Calculated properties

We ran PBE0-D3(BJ)//ωB97X-D3(BJ) on the gas-phase reaction Si(CH3)3(OCH3) + cyclo[NHSiH2NHSiH2] → Si(CH3)3(cyclo[NSiH2NHSiH2]) + CH3OH (second reactant: a molecular model of a silazane ring of two Si; surface modeled: silicon nitride) (remark: not checked against measurements; a structure keeps a stray imaginary mode) and found that its ΔH‡ (298 K, singlet path, vs. separated reactants) is 133.5 kJ mol⁻¹. When the gas-phase reaction PH2(vinyl) → PH3 + C2H2 is calculated with CCSD(T)//PBE0-D3(BJ) (remark: not checked against measurements), the single-step barrier height in enthalpy at 298 K is 323.9 kJ mol⁻¹. When the gas-phase reaction GeF4 + H2S → GeF3(SH) + HF is calculated with r2SCAN-D4//PBE0-D3(BJ) (remark: not checked against measurements; the barrier from the reactants' complex may be much higher), the ΔH‡ (298 K), one step, relative to separated reactants is 61.5 kJ mol⁻¹. When the gas-phase reaction RuO3 → RuO + O2 is calculated with rev-vdW-DF2//PBE0-D3(BJ) (remark: the same calculation in ωB97M-V missed its lab check on main-group barriers; the saddle lies below the separated products; the products need a change of spin), the activation enthalpy of an individual reaction step at 298 K is 320.3 kJ mol⁻¹. We ran ωB97M-V//ωB97X-D3(BJ) on the exchange reaction MoF6(g) + SiH(CH3)3(g) → MoHF5(g) + SiF(CH3)3(g) (remark: not checked against measurements; part of the path wasn't followed, so the barrier may be higher) and found that its ΔH‡ (298 K, singlet path, vs. separated reactants) is 54.9 kJ mol⁻¹. We ran ωB97M(2)//PBE0-D3(BJ) on the gas-phase reaction Nb(CH3O)5 → Nb(CH3O)3(HCHO) + CH3OH (remark: the same calculation in ωB97M-V missed its lab check on main-group barriers) and found that its activation enthalpy of an individual reaction step at 298 K is 175.2 kJ mol⁻¹. We ran r2SCAN-D4//PBE0-D3(BJ) on the gas-phase reaction Sb(OtBu)3 → Sb(OH)(OtBu)2 + Me2C=CH2 (remark: not checked against measurements) and found that its single-step barrier height in enthalpy at 298 K is 201.0 kJ mol⁻¹. When the gas-phase reaction GaH2(tBu) → GaH + isobutane is calculated with ωB97M-V (remark: not checked against measurements), the single-step barrier height in enthalpy at 298 K is 234.6 kJ mol⁻¹, the activation Gibbs energy ΔG‡ at 298 K and 1 bar for a single step is 238 kJ mol⁻¹, the activation Gibbs energy ΔG‡ at 500 K and 1 bar for a single step is 240 kJ mol⁻¹, the activation Gibbs energy ΔG‡ at 700 K and 1 bar for a single step is 241 kJ mol⁻¹ and the entropy of activation at 298 K and 1 bar (one step) is -11 J/(mol K). We ran PBE0-D3(BJ) on the gas-phase reaction SbI3 + H2O → SbI2(OH) + HI (remark: not checked against measurements; the saddle lies below the separated products; the barrier from the reactants' complex may be much higher) and found that its ΔH‡ (298 K), one step, relative to separated reactants is 62.0 kJ mol⁻¹ and its activation entropy at 298 K and 1 bar for a single step, relative to separated reactants is -138 J/(mol K). When the gas-phase reaction SiMeCl3 + H2O → SiCl3(OH) + CH4 is calculated with r2SCAN-D4//PBE0-D3(BJ) (remark: not checked against measurements; the barrier from the reactants' complex may be much higher), the ΔH‡ (298 K), one step, relative to separated reactants is 171.0 kJ mol⁻¹. We ran PW6B95-D3(BJ)//ωB97X-D3(BJ) on the exchange reaction MoO2Cl2(g) + SiH(CH3)3(g) → MoH(O)2Cl(g) + SiCl(CH3)3(g) (remark: not checked against measurements) and found that its ΔH‡ (298 K, singlet path, vs. separated reactants) is 71.9 kJ mol⁻¹. We ran RPBE//PBE0-D3(BJ) on the gas-phase reaction Al(CH3CH(CH2)CH3)2(CH2CHCH2) → Al(CH3CH(CH2)CH3)(CH2CHCH2)(CH3) + CH3CHCH2 (remark: the same calculation in ωB97M-V missed its lab check on main-group barriers; a bond opens before this saddle, over an unknown barrier) and found that its activation enthalpy of an individual reaction step at 298 K is 133.0 kJ mol⁻¹.